PBEsol on r2SCAN+rVV10 geometries gives TiO₂ in the rutile structure ((101) film strained 25% of the way to the lattice of IrO2, space group P21/c, the ideal rutile cell's axes) (remark: not checked against measurements) a mean Born effective charge of Ti along a of 6.35 e, a mean Born effective charge of Ti along b of 6.27 e, a mean Born effective charge of Ti along c of 7.64 e, a mean Born effective charge of O along a of -3.17 e, a mean Born effective charge of O along b of -3.13 e and a mean Born effective charge of O along c of -3.82 e. PBEsol on r2SCAN+rVV10 geometries gives TiO₂ in the rutile structure ((001) film, -3% biaxial strain, space group P42/mnm, ideal rutile axes with a ≤ b) (remark: not checked against measurements) a mean Born effective charge of Ti along a of 6.60 e, a mean Born effective charge of Ti along b of 6.60 e, a mean Born effective charge of Ti along c of 7.48 e, a mean Born effective charge of O along a of -3.30 e, a mean Born effective charge of O along b of -3.30 e and a mean Born effective charge of O along c of -3.74 e. PBEsol on r2SCAN+rVV10 geometries predicts that Ba-site-substituted BaTiO₃ in the perovskite structure (7 Ca per 8 f.u.) (single SQS, zero stress, space group Pm, pseudocubic axes a ≤ b ≤ c) (remark: not checked against measurements) has a mean Born effective charge of Ti along a of 6.67 e, a mean Born effective charge of Ti along b of 6.05 e, a mean Born effective charge of Ti along c of 6.16 e, a mean Born effective charge of O along a of -3.07 e, a mean Born effective charge of O along b of -2.87 e and a mean Born effective charge of O along c of -2.92 e. PBEsol on r2SCAN+rVV10 geometries gives TiO₂ in the rutile structure ((111) film strained 25% of the way to the lattice of SnO2, space group C2, the ideal rutile cell's axes a ≤ b) (remark: not checked against measurements; its symmetry isn't settled) a mean Born effective charge of Ti along a of 6.10 e, a mean Born effective charge of Ti along b of 6.10 e, a mean Born effective charge of Ti along c of 7.62 e, a mean Born effective charge of O along a of -3.05 e, a mean Born effective charge of O along b of -3.05 e and a mean Born effective charge of O along c of -3.81 e. PBEsol on r2SCAN+rVV10 geometries predicts that the 4-formula-unit SrTiO₃ perovskite supercell with 1 La substituted for Sr and 1 N for O (most stable configuration found, fully relaxed, P1 symmetry, pseudocubic a ≤ b ≤ c) (remark: not checked against measurements) has a mean Born effective charge of Ti along a of 6.73 e, a mean Born effective charge of Ti along b of 6.73 e, a mean Born effective charge of Ti along c of 7.36 e, a mean Born effective charge of O along a of -3.30 e, a mean Born effective charge of O along b of -3.30 e and a mean Born effective charge of O along c of -3.08 e. PBEsol on r2SCAN+rVV10 geometries predicts that perovskite BaTiO3 with 2 Ta for Ti and 1 Ba vacancy in 8 formula units (lowest arrangement found, stress-free, space group Cm, pseudocubic axes a ≤ b ≤ c) (remark: not checked against measurements) has a mean Born effective charge of Ti along a of 6.44 e, a mean Born effective charge of Ti along b of 6.44 e, a mean Born effective charge of Ti along c of 6.07 e, a mean Born effective charge of O along a of -3.09 e, a mean Born effective charge of O along b of -3.09 e and a mean Born effective charge of O along c of -2.98 e. PBEsol on r2SCAN+rVV10 geometries gives TiO₂ in the rutile structure with F on 4 of the O sites and 1 Ti site left vacant in 16 formula units (energetically most favorable arrangement found, stress-free (P1), referred to the ideal rutile cell with a ≤ b) (remark: not checked against measurements) a mean Born effective charge of Ti along a of 5.88 e, a mean Born effective charge of Ti along b of 5.95 e, a mean Born effective charge of Ti along c of 7.11 e, a mean Born effective charge of O along a of -2.91 e, a mean Born effective charge of O along b of -2.94 e and a mean Born effective charge of O along c of -3.56 e. PBEsol on r2SCAN+rVV10 geometries gives Sr₂TiO₄:Pb (Ruddlesden-Popper structure, 2 Pb in place of Sr per 4 f.u.) (lowest arrangement found, stress-free, space group P-1, the ideal Ruddlesden-Popper cell's axes a ≤ b) (remark: not checked against measurements) a mean Born effective charge of Ti along a of 7.02 e, a mean Born effective charge of Ti along b of 6.66 e, a mean Born effective charge of Ti along c of 5.16 e, a mean Born effective charge of O along a of -3.07 e, a mean Born effective charge of O along b of -2.96 e and a mean Born effective charge of O along c of -2.75 e. PBEsol on r2SCAN+rVV10 geometries predicts that anatase TiO2 with 1 Al for Ti and 1 interstitial H in 8 formula units (lowest arrangement found, stress-free, space group P1, the ideal anatase cell's axes a ≤ b) (remark: not checked against measurements) has a mean Born effective charge of Ti along a of 6.40 e, a mean Born effective charge of Ti along b of 6.16 e, a mean Born effective charge of Ti along c of 5.35 e, a mean Born effective charge of Al along a of 3.66 e, a mean Born effective charge of Al along b of 3.35 e and a mean Born effective charge of Al along c of 3.65 e. PBEsol on r2SCAN+rVV10 geometries gives TiO₂ (anatase, 8 f.u.) with 1 of the Ti sites occupied by Mg and 1 of the O sites vacant (most stable of the configurations considered, cell and ions relaxed without stress, Cm (No. 8), a ≤ b along the ideal anatase axes) (remark: not checked against measurements; the anatase cell is probably only metastable) a mean Born effective charge of Ti along a of 6.23 e, a mean Born effective charge of Ti along b of 5.36 e, a mean Born effective charge of Ti along c of 5.50 e, a mean Born effective charge of Mg along a of 2.32 e, a mean Born effective charge of Mg along b of 1.82 e and a mean Born effective charge of Mg along c of 2.55 e. PBEsol on r2SCAN+rVV10 geometries predicts that rutile TiO2 with 1 Si for Ti in 8 formula units ((110) film clamped to the lattice of SnO2, space group P1, the ideal rutile cell's axes a ≤ b) (remark: not checked against measurements; for one orientation of the dopants) has a mean Born effective charge of Ti along a of 5.31 e, a mean Born effective charge of Ti along b of 5.18 e, a mean Born effective charge of Ti along c of 5.83 e, a mean Born effective charge of Si along a of 4.37 e, a mean Born effective charge of Si along b of 4.39 e and a mean Born effective charge of Si along c of 4.20 e. PBEsol on r2SCAN+rVV10 geometries predicts that anatase TiO₂ co-doped with 1 Ga and 1 Ta on Ti sites per 8 formula units (lowest in energy of the arrangements tried, relaxed to σij = 0, P-42m space group, indexed on the ideal anatase cell with a ≤ b) (remark: not checked against measurements) has a mean Born effective charge of Ti along a of 6.54 e, a mean Born effective charge of Ti along b of 6.54 e, a mean Born effective charge of Ti along c of 5.38 e, a mean Born effective charge of Ga along a of 3.82 e, a mean Born effective charge of Ga along b of 3.82 e and a mean Born effective charge of Ga along c of 4.09 e. PBEsol on r2SCAN+rVV10 geometries gives anatase TiO2 with 1 La for Ti and 1 Ta for Ti in 16 formula units (lowest arrangement found, stress-free, space group C2, the ideal anatase cell's axes a ≤ b) (remark: not checked against measurements) a mean Born effective charge of Ti along a of 6.18 e, a mean Born effective charge of Ti along b of 6.18 e, a mean Born effective charge of Ti along c of 5.23 e, a mean Born effective charge of Ta along a of 6.75 e, a mean Born effective charge of Ta along b of 6.75 e and a mean Born effective charge of Ta along c of 7.04 e. PBEsol on r2SCAN+rVV10 geometries predicts that rutile-phase TiO₂ containing 1 N and 1 F in place of O atoms per 16 formula units (lowest arrangement found, stress-free, space group Fmm2, the ideal rutile cell's axes a ≤ b) (remark: not checked against measurements) has a mean Born effective charge of Ti along a of 6.10 e, a mean Born effective charge of Ti along b of 6.10 e, a mean Born effective charge of Ti along c of 7.39 e, a mean Born effective charge of O along a of -3.07 e, a mean Born effective charge of O along b of -3.07 e and a mean Born effective charge of O along c of -3.73 e. PBEsol on r2SCAN+rVV10 geometries predicts that perovskite CaTiO3 with 6 Hf for Ti in 8 formula units (one quasi-random cell, stress-free, space group P1, pseudocubic axes a ≤ b ≤ c) (remark: not checked against measurements) has a mean Born effective charge of Ti along a of 5.81 e, a mean Born effective charge of Ti along b of 5.81 e, a mean Born effective charge of Ti along c of 5.51 e, a mean Born effective charge of O along a of -2.72 e, a mean Born effective charge of O along b of -2.76 e and a mean Born effective charge of O along c of -2.69 e. PBEsol on r2SCAN+rVV10 geometries predicts that rutile TiO2 with 2 La for Ti and 2 Cl for O in 8 formula units (lowest arrangement found, stress-free, space group P1, the ideal rutile cell's axes a ≤ b) (remark: not checked against measurements; the rutile cell is probably only metastable; the rutile cell is partly reconstructed) has a mean Born effective charge of Ti along a of 4.96 e, a mean Born effective charge of Ti along b of 4.96 e, a mean Born effective charge of Ti along c of 5.64 e, a mean Born effective charge of La along a of 4.55 e, a mean Born effective charge of La along b of 4.55 e and a mean Born effective charge of La along c of 4.90 e. PBEsol on r2SCAN+rVV10 geometries gives perovskite CaTiO3 with 2 Y for Ca and 1 Ca vacancy in 8 formula units (lowest arrangement found, stress-free, space group Pm, pseudocubic axes a ≤ b ≤ c) (remark: not checked against measurements) a mean Born effective charge of Ti along a of 6.42 e, a mean Born effective charge of Ti along b of 6.79 e, a mean Born effective charge of Ti along c of 6.49 e, a mean Born effective charge of O along a of -2.96 e, a mean Born effective charge of O along b of -3.07 e and a mean Born effective charge of O along c of -3.01 e. PBEsol on r2SCAN+rVV10 geometries predicts that rutile TiO₂ with 1 Ti replaced by Al and 1 interstitial lithium in a supercell of 16 formula units (energetically most favorable arrangement found, stress-free monoclinic cell (Cm), referred to ideal rutile axes with a ≤ b) (remark: not checked against measurements; the rutile cell can't hold a distortion that may lower it) has a mean Born effective charge of Ti along a of 5.67 e, a mean Born effective charge of Ti along b of 5.76 e, a mean Born effective charge of Ti along c of 7.19 e, a mean Born effective charge of Al along a of 4.06 e, a mean Born effective charge of Al along b of 3.87 e and a mean Born effective charge of Al along c of 3.78 e. PBEsol on r2SCAN+rVV10 geometries predicts that TiO₂ (anatase, 12 f.u.) with 2 of the Ti sites occupied by Ga and 1 of the O sites vacant (lowest in energy of the arrangements tried, relaxed to σij = 0, C2/m space group, indexed on the ideal anatase cell with a ≤ b) (remark: not checked against measurements) has a mean Born effective charge of Ti along a of 6.08 e, a mean Born effective charge of Ti along b of 5.80 e, a mean Born effective charge of Ti along c of 5.51 e, a mean Born effective charge of Ga along a of 4.02 e, a mean Born effective charge of Ga along b of 2.83 e and a mean Born effective charge of Ga along c of 3.71 e. PBEsol on r2SCAN+rVV10 geometries gives anatase TiO₂:La,H (2 La replacing Ti, 2 interstitial H, 8-formula-unit cell) (lowest in energy of the arrangements tried, relaxed to σij = 0, P-1 space group, indexed on the ideal anatase cell with a ≤ b) (remark: not checked against measurements; the anatase cell is partly reconstructed) a mean Born effective charge of Ti along a of 5.76 e, a mean Born effective charge of Ti along b of 5.42 e, a mean Born effective charge of Ti along c of 4.63 e, a mean Born effective charge of La along a of 4.78 e, a mean Born effective charge of La along b of 4.28 e and a mean Born effective charge of La along c of 4.81 e. PBEsol on r2SCAN+rVV10 geometries predicts that TiO₂ in the rutile structure (epitaxial (001) film, 25% of the misfit to RuO₂ accommodated elastically, space group P42/mnm, undistorted rutile axes with a ≤ b) (remark: not checked against measurements) has a mean Born effective charge of Ti along a of 6.36 e, a mean Born effective charge of Ti along b of 6.36 e, a mean Born effective charge of Ti along c of 7.61 e, a mean Born effective charge of O along a of -3.18 e, a mean Born effective charge of O along b of -3.18 e and a mean Born effective charge of O along c of -3.81 e. PBEsol on r2SCAN+rVV10 geometries gives rutile TiO₂ with 2 Ti replaced by In and 2 interstitial lithium in a supercell of 8 formula units (energetically most favorable arrangement found, stress-free (C2), referred to the ideal rutile cell with a ≤ b) (remark: not checked against measurements) a mean Born effective charge of Ti along a of 5.19 e, a mean Born effective charge of Ti along b of 5.45 e, a mean Born effective charge of Ti along c of 6.49 e, a mean Born effective charge of In along a of 3.69 e, a mean Born effective charge of In along b of 3.65 e and a mean Born effective charge of In along c of 3.89 e. PBEsol on r2SCAN+rVV10 geometries gives rutile TiO2 with 1 Mg for Ti and 1 O vacancy in 12 formula units (lowest arrangement found, stress-free, space group Pm, the ideal rutile cell's axes a ≤ b) (remark: not checked against measurements) a mean Born effective charge of Ti along a of 5.75 e, a mean Born effective charge of Ti along b of 5.75 e, a mean Born effective charge of Ti along c of 6.92 e, a mean Born effective charge of Mg along a of 2.36 e, a mean Born effective charge of Mg along b of 2.36 e and a mean Born effective charge of Mg along c of 2.41 e. PBEsol on r2SCAN+rVV10 geometries gives a (001) superlattice of rutile TiO2 and ZrO2 (2 and 1 cation planes in turn, stress-free, space group C2/c, the ideal rutile cell's axes a ≤ b) (remark: not checked against measurements; the rutile cell can't hold a distortion that may lower it; its symmetry isn't settled) a mean Born effective charge of Ti along a of 6.10 e, a mean Born effective charge of Ti along b of 6.10 e, a mean Born effective charge of Ti along c of 7.18 e, a mean Born effective charge of Zr along a of 5.88 e, a mean Born effective charge of Zr along b of 5.88 e and a mean Born effective charge of Zr along c of 7.03 e.